DFT results

According to PBE+D3, K3SbS4 in Cmc21 has an enthalpy of formation of -1.0 eV per atom.